Calculated properties

Calculations on transition state 1 of the aqueous Si(NH2)3-NHSi(OH)3 + H3PO4 reaction (Si-N cleavage, silicon nitride cluster model) (3 further explicit waters, etchant at 1 mol/L, associative path; at this point: Si-O forms and H transfer) with ωB97M-V/SMD//B3LYP-D4 yield a Wiberg bond index of the Si–N bond to the leaving group of 0.77, an IAO atomic charge at the Si centre of 1.75 e, a partial charge on the leaving nitrogen from intrinsic atomic orbital analysis of -1.21 e and a Wiberg bond index of the forming Si–O bond of 0.22.
Calculations on the reaction AuBr(g) → Au(g) + Br(g) with PBE0-D3(BJ)//ωB97X-D3(BJ) (remark: not checked against measurements; includes a large, rough spin-orbit shift) yield a BDE at 0 K of 2.60 eV.
Calculations on gaseous Ti(OMe)4 (name: tetramethoxotitanium) with binary-encounter-Bethe (BEB) theory on Hartree-Fock orbitals with an ωB97M-V threshold (remark: not checked against measurements; Hartree-Fock's electronic state may differ from DFT's) yield a total electron-impact ionization cross section at the peak of 20.3 Å² and an electron ionization (EI) cross-section peak energy of 86 eV.
Calculations on the band of the scissor of NH2 bonded to Si (6 modes per cell) at the reacting site before the step N-MoF5* + N2H4 → N-MoF4(NHNH2)* + HF (earlier: MoF6 binds at N-H and loses F as HF; one surface proton had also moved) on β-Si$_3$N$_4$(0001) surface terminated with 6.0 NH$_2$ and 6.0 NH per nm² (cell covering 1.5 square nanometres) with DFT (PBEsol) (remark: not checked against measurements) yield an infrared band strength per cell for out-of-plane polarisation of 140 km/mol.
With r2SCAN+rVV10, we obtain for atomic N adsorbed on amorphous Al2O3 with 7.2 F per nm² (coverage 0.90 per nm²) (remark: one small patch, and a learned potential made the glass; the surface is metastable, as it has a lower form; a bond of the surface opens) a d$_{min}$(N_ads-Al_surf) of 1.90 Å and a d$_{min}$(N_ads-O_surf) of 1.34 Å.
With r2SCAN on PBEsol geometries, we obtain for a random distribution of aluminum vacancies in cubic AuAl$_2$ (purple plague) (space group Fm-3m, #225) (c = 5.8/100 per lattice site, or 9% relative to Al sites only) an approximate percentage of the projected density of states at E$_F$ on Al atoms of 37 % and an approximate percentage of the projected density of states at E$_F$ on Au atoms of 63 %.
With LC-ωPBE-D3(BJ)/SMD//B3LYP-D4, we obtain for cleavage of the Si–C bond in Si(OH)$_2$F-CH$_3$, a molecular model of low-k organosilicate glass, by the F⁻ ion in water (extra explicit waters: 3, etchant: 1 M, mechanism: associative) (remark: this method missed its lab check) a relative Gibbs energy of the pre-reactive complex (25 °C, separated reactants as zero) of 22.5 kJ/mol, a ΔG‡(TS1) vs. separated reactants (Si–F formation, 25 °C) of 47.2 kJ/mol, a ΔG(INT) vs. separated reactants (adduct, 25 °C) of 31.4 kJ/mol, a ΔG‡ of TS2 for Si–C cleavage with 2 H transfers at 25 °C, measured from the separated reactants of 188.3 kJ/mol and a product-complex free energy at 25 °C, referenced to the free reactants of -71.4 kJ/mol.
Calculations on the Σ11 (554)/(-1-18)[1-10] asymmetric tilt grain boundary in fcc Cu with DFT (r2SCAN) (remark: this method missed its lab check; may depend on the cell's size) yield a grain boundary energy (γ$_{gb}$) of 0.67 J m⁻² and an excess volume divided by interface area, δV of 0.15 Å.